First-principles data

crystal  space group  case  theory  relative volume change [%]
CuCrTe2  R-3m  at p = 6 GPa  GGA-PBEsol  -16.42
Sr2Ca2Bi2Se  I4/mmm  at 2 GPa  r²SCAN  -4.968
Zr2TiSe3Te3  P3m1  at p = 1.5 GPa  r²SCAN+D3(BJ)  -4.344
Hf3Mn2Ag  P4/mmm  at 5 GPa  r²SCAN  -3.142